Calculated properties

1. Ca3Ni7Pt2 in R-3m: r2SCAN heat of formation -0.3 eV per atom